Simulation summary

Formula & Symmetry & System & Method & Result \\
\hline
purple plague (AuAl2) & Fm-3m & Ni substituting for Al, 1 in 16 & r2SCAN meta-GGA & lattice parameter along the a axis 5.994 Å; mean distance between the dopant and its 4 nearest neighbours 2.623 Å; relative change in mean atomic volume -0.865 % \\
NbNiSi & Pnma & (001) facet, 14.0 Å thick film & vdW-DF-cx & near-Fermi-level density of states (DOS, window half-width ≈ 0.2 eV) 0.795 states/eV per atom \\